Calculated properties

Crystal  Symmetry  Case  Method  Valence band maximum below the vacuum level [eV]
orthorhombic Sr2CdSb2(010) surface  No. 36  8.8 Å thick  HSE12  3.32